First-principles data

Within DFT (r2SCAN), trigonal NaAg2TlSe2 (P-3m1) (remark: doubtful: the gap is so narrow that the bands may be inverted) is found to have an average electron effective mass of 0.05 m₀.